DFT results

| Crystal | Space group | Case | Theory | Result |
|---|---|---|---|---|
| NbSiAs | P4/nmm, #129 | at 4 GPa | DFT-r2SCAN | DOS within ~0.2 eV of EF 0.174 states/eV per atom; Drude ħω_p (rms average over x, y and z) 2.216 eV; free-carrier plasma energy in the ab plane 2.288 eV; Drude plasma energy ħω_p along the c axis 2.064 eV; directionally averaged resistivity–mean free path product 47.63 10⁻¹⁶ Ω m²; (ρλ)_ab 43.92 10⁻¹⁶ Ω m² |
| fluorite-type AuIn₂ | - | - | DFT-PBEsol | DOS within ~0.2 eV of EF 0.347 states/eV per atom; average band velocity magnitude at EF 11.40 10⁵ m/s; Drude ħω_p (rms average over x, y and z) 7.396 eV; directionally averaged resistivity–mean free path product 11.19 10⁻¹⁶ Ω m² |
| rhombohedral molybdenum diboride | - | - | DFT-PBEsol | DOS within ~0.2 eV of EF 0.309 states/eV per atom; Drude ħω_p (rms average over x, y and z) 6.267 eV; free-carrier plasma energy in the ab plane 5.563 eV; Drude plasma energy ħω_p along the c axis 7.479 eV; directionally averaged resistivity–mean free path product 8.597 10⁻¹⁶ Ω m²; (ρλ)_ab 10.11 10⁻¹⁶ Ω m² |
| zirconium niobium carbide (ZrNb₃C₄) | Pmmm, #47 | - | WC | DOS within ~0.2 eV of EF 0.365 states/eV per atom |
| WMo intermetallic | P4/nmm, #129 | - | DFT-PBEsol | DOS within ~0.2 eV of EF 0.539 states/eV per atom; G_VRH 140.4 GPa; E_Hill 364.9 GPa; elastic stiffness c11 519.8 GPa; elastic stiffness c12 196.7 GPa; elastic stiffness c13 194.8 GPa |
| titanium yttrium nitride (Ti₂YN) | P6₃/mmc, #194 | - | DFT (LDA) | DOS within ~0.2 eV of EF 1.069 states/eV per atom |
| ZrNbCN | P3m1 | - | DFT-r2SCAN | DOS within ~0.2 eV of EF 0.178 states/eV per atom; average band velocity magnitude at EF 4.881 10⁵ m/s; Drude ħω_p (rms average over x, y and z) 3.310 eV; free-carrier plasma energy in the ab plane 2.801 eV; Drude plasma energy ħω_p along the c axis 4.145 eV; directionally averaged resistivity–mean free path product 26.29 10⁻¹⁶ Ω m² |
| MoP | P-6m2 | at 8 GPa | DFT-r2SCAN | DOS within ~0.2 eV of EF 0.355 states/eV per atom; average band velocity magnitude at EF 6.619 10⁵ m/s |